CuCo2S4 (I4_1/amd), Ag atom occupying a Cu lattice site, 1 out of 4 | DFT-r2SCAN | substitution energy 0.93 eV
ordered Sn0.125Ge0.875 (P3m1), Bi atom occupying a Sn lattice site, 1 out of 4 | PET-OMat-S (machine-learned potential) | substitution energy 0.63 eV
MgZnTe2 (R3m), Ga substituting for Zn (site 1 of 2), 1 in 8 | DFT-PBEsol | substitution energy 0.97 eV
FeCo3B2 (Fmm2), Ru atom occupying a Fe lattice site, 1 out of 6 | SevenNet-0 (machine-learned potential) | substitution energy 0.58 eV
Ba2ZnMoO6 (Fm-3m), N substituting for O, 1 in 24 | DFT-PBE | substitution energy 4.87 eV
AlB2P3 (Cmc2_1), Hg atom occupying an Al lattice site, 1 out of 12 | AM05 (remark: doubtful: it includes the strain energy of another functional's geometry) | substitution energy 2.09 eV
cubic Li3Bi (Fm-3m), Ca substituting for Li (next to 4 Bi and 4 Li), 1 in 24 | DFT-r2SCAN (remark: doubtful) | substitution energy 0.85 eV
ordered MgSe0.25Te0.75 (P-4m2), Cl atom occupying a Se lattice site, 1 out of 4 | PET-OMat-S (machine-learned potential) | substitution energy 0.31 eV
Sc3InGa2N6 (Cm), O atom occupying a N lattice site (next to 1 Ga and 5 Sc), 1 out of 12 | DFT (LDA) (remark: doubtful: it includes the strain energy of another functional's geometry) | substitution energy -2.48 eV
InSbSTe2 (R3m), P atom occupying a Te lattice site (6-fold site), 1 out of 14 | r2SCAN+D4 (remark: doubtful: the cells may differ in a second way, such as a distortion that only some of them made, so their differences needn't come from the stated change) | substitution energy 0.74 eV
1T-PtSe2 (P-3m1), S substituting for Se, 1 in 18 | rev-vdW-DF2 (remark: doubtful: it includes the strain energy of another functional's geometry) | substitution energy -0.19 eV
InGaSe2 (R3m), Te substituting for Se (next to 3 In), 1 in 14 | RPBE+D3 (remark: doubtful: it includes the strain energy of another functional's geometry) | substitution energy 0.58 eV
Pb2SSe (Pmmn), As substituting for Se, 1 in 8 | LAK (remark: doubtful: it includes the strain energy of another functional's geometry) | substitution energy 1.99 eV
NaFeO2 (C2/m), Pb atom occupying a Na lattice site, 1 out of 8 | DFT-PBE | substitution energy 2.24 eV
SnS2, Br atom occupying a S lattice site in a sheet, 1 out of 24 | PBE+D3(BJ) (remark: doubtful: it includes the strain energy of another functional's geometry) | substitution energy -0.29 eV
ordered Cd0.5Zn0.5S (R3m), Au atom occupying a Zn lattice site, 1 out of 7 | revPBE (remark: doubtful: it includes the strain energy of another functional's geometry) | substitution energy 2.82 eV
Ba5Sn3 (Fmmm), Ga substituting for Sn (8-fold site), 1 in 12 | DFT-PBE (remark: doubtful: it includes the strain energy of another functional's geometry) | substitution energy 1.23 eV
PdSi (P2_13), Sn atom occupying a Si lattice site, 1 out of 16 | r2SCAN+rVV10 (remark: doubtful: it includes the strain energy of another functional's geometry) | substitution energy 0.16 eV
fcc Co, Al on a lattice site, 1 out of 27 | DFT-PBEsol | substitution energy -1.04 eV
monoclinic HfO2, Zr atom occupying a Hf lattice site, 1 out of 8 | DFT (LDA) (remark: doubtful: it includes the strain energy of another functional's geometry) | substitution energy 0.27 eV
thenardite (Na2SO4) (Fddd), F atom occupying an O lattice site, 1 out of 16 | DFT-r2SCAN | substitution energy 0.97 eV
In3B2AlSb6 (P2), Sn atom occupying a Sb lattice site (next to 1 B), 1 out of 12 | DFT-r2SCAN | substitution energy 0.56 eV
KBr (Pm-3m), Se substituting for Br, 1 in 16 | DFT-r2SCAN | substitution energy 3.14 eV
ordered Ge0.75Si0.25 (R3m), Sb atom occupying a Si lattice site, 1 out of 7 | vdW-DF-cx (remark: doubtful: it includes the strain energy of another functional's geometry) | substitution energy 0.75 eV
beta-Si3N4, S atom occupying a N lattice site (site 1 of 2), 1 out of 16 | DFT-PBEsol (remark: doubtful: it includes the strain energy of another functional's geometry) | substitution energy 5.54 eV
Mo2SSe2Te (P3m1), As atom occupying a Te lattice site (site 2 of 2), 1 out of 6 | PBE+D3(BJ) | substitution energy 0.34 eV
TaNbN (P31m), O atom occupying a N lattice site (site 1 of 2), 1 out of 9 | DFT-r2SCAN | substitution energy -0.53 eV
rhombohedral SbI3 (R-3), Pb atom occupying a Sb lattice site, 1 out of 8 | r2SCAN+D3(BJ) | substitution energy -0.19 eV
ordered RuGe0.25Si0.75 (R3), In atom occupying a Ge lattice site, 1 out of 4 | PET-OMAD-S+D3(BJ) (machine-learned potential) | substitution energy 1.70 eV
damiaoite (PtIn2), Ir atom occupying a Pt lattice site, 1 out of 8 | DFT-PBEsol | substitution energy 0.95 eV
MnP-type PtSi, Zn atom occupying a Pt lattice site, 1 out of 16 | DFT-PBE (remark: doubtful) | substitution energy 2.15 eV
SnGeCSi5 (P1), Al atom occupying a Ge lattice site, 1 out of 4 | DFT-PBEsol | substitution energy 0.19 eV